When Cu₃InRh₂O₆ [C2/m, No. 12] is calculated with WC (remark: doubtful: it includes the strain energy of another functional's geometry), the ΔH_mix relative to CuRhO₂ (R3̄m) and CuInO₂ (R3̄m) is 2.754 meV/atom.